PBE run on TbZrF7 (space group P21/m) finished: average volume per atom = 16.2 A^3/atom